When a freestanding [2-1-10]-oriented nanowire, 2.12 nm in diameter, of hexagonal Os in P63/mmc (69 atoms per period) is calculated with r2SCAN meta-GGA (remark: this method missed its lab check on elements' work functions), the WF is 5.15 eV.

We ran r²SCAN+rVV10 on pseudomorphic Al on Ti(0001) (3 monolayers) (remark: the slab's magnetism may be an artefact) and found that its work function (WF) is 4.03 eV, its closest film–substrate contact to Ti, first film layer is 2.81 angstrom and its magnitude of the Hirshfeld spin moment per top-layer atom is 0.00 μ_B.

We ran r²SCAN+rVV10 on one Pd adatom on freestanding intact graphene with the in-plane lattice expanded by 6% biaxially (adsorption configuration, supercell of 72 atoms excluding the adatom) and found that its WF, atom side is 4.38 eV.

When an overlayer of F atoms on TiSi(210) (Si termination, b < c < a) (surface cell area 0.97 nm²) is calculated with rev-vdW-DF2 (remark: lies above a mixture of thinner and denser layers in rev-vdW-DF2), the work function Φ at 12.3 nm⁻² is 5.10 eV and the mean Bader charge per adsorbate at 12.3 per nm² is -0.83 e.

When a suspended (010)-oriented film, 1.34 nm in thickness, of orthorhombic NiSi in Pnma (8 ML thick) is calculated with RPBE on rescaled r²SCAN geometries (remark: this method missed its lab check on elements' work functions), the WF is 4.64 eV.

When layer of Br adatoms on the Si-terminated (10-12) surface of NbSi2 (surface cell area 1.53 nm²) is calculated with rev-vdW-DF2, the work function Φ at 0.7 nm⁻² is 4.88 eV, the mean Bader charge per adsorbate at 0.7 per nm² is -0.58 e, the work function Φ at 2.6 nm⁻² is 4.68 eV, the mean Bader charge per adsorbate at 2.6 per nm² is -0.57 e, the work function Φ at 3.9 nm⁻² is 4.58 eV and the mean Bader charge per adsorbate at 3.9 per nm² is -0.57 e.

We ran rev-vdW-DF2 on C2H5(ads) on Ir(111) (surface cell area 1.03 nm²) and found that its work function Φ at 3.9 nm⁻² is 4.70 eV, its mean Bader charge per adsorbate at 3.9 per nm² is -0.10 e, its work function Φ at 4.8 nm⁻² is 4.57 eV, its mean Bader charge per adsorbate at 4.8 per nm² is -0.11 e, its work function Φ at 5.8 nm⁻² is 4.36 eV and its mean Bader charge per adsorbate at 5.8 per nm² is -0.12 e.

We ran r²SCAN+rVV10 on pseudomorphic Ta on TiN(111) with a full monolayer of O on the next N sites (1 ML) (remark: an idealized termination) and found that its work function (WF) is 4.86 eV, its closest film–substrate contact to O, first film layer is 1.96 angstrom, its Bader charge per atom in the first layer is 0.46 e, its magnitude of the Hirshfeld spin moment per top-layer atom is 0.22 μ_B and its surface d-band center vs. EF, top layer is 1.01 eV.

We ran PBEsol on rescaled r²SCAN geometries on a suspended (110)-oriented film, 0.71 nm in thickness, of cubic Al in Fm-3m (5 ML thick) (remark: this method missed its lab check on elements' work functions) and found that its WF is 4.02 eV.

We ran PBEsol on rescaled r²SCAN geometries on a free-standing 0.98 nm diameter [100] nanowire of TaP in I41md (16 atoms per repeat, as Ta8P8) (remark: this method missed its lab check on elements' work functions) and found that its WF is 4.43 eV.

We ran r²SCAN+rVV10 on a fully strained (unrelaxed in-plane) epitaxial V layer on W(110) (2 ML coverage) and found that its work function (WF) is 3.70 eV, its closest film–substrate contact to W, first film layer is 2.66 angstrom, its Bader charge per atom in the first layer is 0.37 e, its magnitude of the Hirshfeld spin moment per top-layer atom is 1.92 μ_B and its surface d-band center vs. EF, top layer is 0.67 eV.

We ran RPBE on rescaled r²SCAN geometries on a suspended (100)-oriented film, 0.43 nm in thickness, of tetragonal Mo2N in I41/amd (2 ML thick) (remark: this method missed its lab check on elements' work functions) and found that its WF is 3.92 eV.

When a fully strained (unrelaxed in-plane) epitaxial Ag layer on Au(111) (3 ML coverage) is calculated with r²SCAN+rVV10, the work function (WF) is 4.44 eV, the closest film–substrate contact to Au, first film layer is 2.88 angstrom, the Bader charge per atom in the first layer is 0.10 e, the magnitude of the Hirshfeld spin moment per top-layer atom is 0.00 μ_B and the surface d-band center vs. EF, top layer is -4.38 eV.

When pseudomorphic Ag on Ir(110) (1 monolayer) is calculated with r²SCAN+rVV10, the work function (WF) is 4.50 eV, the closest film–substrate contact to Ir, first film layer is 2.83 angstrom, the Bader charge per atom in the first layer is 0.10 e, the magnitude of the Hirshfeld spin moment per top-layer atom is 0.00 μ_B and the surface d-band center vs. EF, top layer is -4.02 eV.

When layer of C adatoms on the Al-terminated (110) surface of Al3Ta (surface cell area 1.4 nm²) is calculated with rev-vdW-DF2 (remark: the surface itself rearranges; lies above a mixture of thinner and denser layers in rev-vdW-DF2), the work function Φ at 2.2 nm⁻² is 4.05 eV, the mean Bader charge per adsorbate at 2.2 per nm² is -2.43 e, the work function Φ at 4.3 nm⁻² is 4.20 eV, the work function Φ at 6.5 nm⁻² is 4.28 eV, the mean Bader charge per adsorbate at 6.5 per nm² is -2.52 e and the work function Φ at 8.6 nm⁻² is 4.21 eV.

When a full inhibitor layer of ethanol (bound by EtOH → C2H5O* + ½ H2) on pristine Ru(0001) (5.7 molecules per nm² in a 1.57 nm² surface cell) is calculated with r²SCAN+rVV10, the surface work function is 3.27 eV.

We ran r2SCAN meta-GGA on a freestanding [110]-oriented nanowire, 0.44 nm in diameter, of cubic RhSi in P213 (modeled as a periodic Rh4Si4 cell of 8 atoms) (remark: this method missed its lab check on elements' work functions; partly reconstructed from the ideal cut) and found that its WF is 4.21 eV.

We ran rev-vdW-DF2 on an adlayer of Cp on Si-terminated C54-TiSi2(111) (surface cell area 1.36 nm²) and found that its work function Φ at 3.7 nm⁻² is 4.23 eV, its mean Bader charge per adsorbate at 3.7 per nm² is -0.60 e, its work function Φ at 4.4 nm⁻² is 4.04 eV and its mean Bader charge per adsorbate at 4.4 per nm² is -0.61 e.

We ran rev-vdW-DF2 on an adlayer of (CH3)3CN on Si-terminated Mo3Si(110) (2.03 nm² cell) (remark: a forced packing, past saturation; lies above a mixture of thinner and denser layers in rev-vdW-DF2) and found that its work function Φ at 4.4 nm⁻² is 3.38 eV and its mean Bader charge per adsorbate at 4.4 per nm² is -1.18 e.

We ran DFT (PBEsol) on a suspended (111)-oriented film, 0.45 nm in thickness, of cubic Pt in Fm-3m (2 ML thick) (remark: this method missed its lab check on elements' work functions) and found that its WF is 5.75 eV.

When a freestanding [111]-oriented nanowire, 0.48 nm in diameter, of cubic Cu in Fm-3m (10 atoms per period) is calculated with r2SCAN meta-GGA (remark: this method missed its lab check on elements' work functions; partly reconstructed from the ideal cut; may not be converged in k-points), the WF is 4.29 eV.

We ran r²SCAN+rVV10 on pseudomorphic Rh on bare MgO(100) (3 monolayers) and found that its work function (WF) is 4.92 eV, its closest film–substrate contact to O, first film layer is 2.22 angstrom, its Bader charge per atom in the first layer is -0.15 e, its magnitude of the Hirshfeld spin moment per top-layer atom is 0.15 μ_B and its surface d-band center vs. EF, top layer is -1.55 eV.

We ran r²SCAN+rVV10 on pseudomorphic Cu on Zn(0001) (1 monolayer) and found that its work function (WF) is 5.01 eV, its closest film–substrate contact to Zn, first film layer is 2.57 angstrom, its Bader charge per atom in the first layer is -0.08 e, its magnitude of the Hirshfeld spin moment per top-layer atom is 0.00 μ_B and its surface d-band center vs. EF, top layer is -2.58 eV.

When a suspended (111)-oriented film, 0.66 nm in thickness, of cubic Rh in Fm-3m (slab of 3 atomic layers, ordered Cl adlayer (8 atoms/nm²) on the top surface) is calculated with r2SCAN meta-GGA (remark: this method missed its lab check on elements' work functions), the mean work function φ (upper and lower surfaces) is 5.14 eV.

When pseudomorphic Fe on clean MgO(100) (3 ML coverage) is calculated with r²SCAN+rVV10, the work function (WF) is 3.98 eV, the closest film–substrate contact to O, first film layer is 2.11 angstrom, the Bader charge per atom in the first layer is 0.08 e, the magnitude of the Hirshfeld spin moment per top-layer atom is 3.26 μ_B and the surface d-band center vs. EF, top layer is -1.59 eV.

We ran r²SCAN+rVV10 on a fully strained (unrelaxed in-plane) epitaxial Cu layer on Mo(110) (3 ML coverage) and found that its work function (WF) is 4.58 eV, its closest film–substrate contact to Mo, first film layer is 2.59 angstrom, its Bader charge per atom in the first layer is -0.16 e, its magnitude of the Hirshfeld spin moment per top-layer atom is 0.00 μ_B and its surface d-band center vs. EF, top layer is -2.22 eV.

When an adlayer of I* on ScSi(010) (Sc/Si termination, c < a < b) (surface cell area 1.16 nm²) is calculated with rev-vdW-DF2 (remark: at best metastable in rev-vdW-DF2; a forced packing, past saturation; the program warned about an electronic state), the work function Φ at 7.7 nm⁻² is 5.51 eV and the mean Bader charge per adsorbate at 7.7 per nm² is -0.49 e.

We ran rev-vdW-DF2 on an adlayer of Cp on N-terminated ε-TaN(10-11) (surface cell area 1.96 nm²) and found that its work function Φ at 3.6 nm⁻² is 3.06 eV and its mean Bader charge per adsorbate at 3.6 per nm² is -0.54 e.

When one Rh atom on free-standing graphene with a six-atom hole (one ring) whose 6 rim atoms each carry one H (where it lands, in a periodic sheet of 72 atoms) is calculated with r²SCAN+rVV10, the WF, atom side is 4.04 eV.

We ran rev-vdW-DF2 on an adlayer of OH on Al/Co-terminated CoAl(110) (0.91 nm² cell) (remark: the surface itself rearranges; at best metastable in rev-vdW-DF2) and found that its work function Φ at 15.4 nm⁻² is 3.00 eV and its mean Bader charge per adsorbate at 15.4 per nm² is -0.83 e.

When a fully strained (unrelaxed in-plane) epitaxial Ni layer on Mo(110) (3 ML coverage) is calculated with r²SCAN+rVV10, the work function (WF) is 4.56 eV, the closest film–substrate contact to Mo, first film layer is 2.48 angstrom, the Bader charge per atom in the first layer is -0.25 e, the magnitude of the Hirshfeld spin moment per top-layer atom is 0.89 μ_B and the surface d-band center vs. EF, top layer is -1.51 eV.

When CH on Al-terminated theta-CuAl2(001) (surface cell area 1.46 nm²) is calculated with rev-vdW-DF2 (remark: the surface itself rearranges), the work function Φ at 6.8 nm⁻² is 3.99 eV, the mean Bader charge per adsorbate at 6.8 per nm² is -2.10 e, the work function Φ at 8.2 nm⁻² is 3.92 eV, the mean Bader charge per adsorbate at 8.2 per nm² is -2.09 e, the work function Φ at 8.9 nm⁻² is 3.91 eV and the mean Bader charge per adsorbate at 8.9 per nm² is -2.09 e.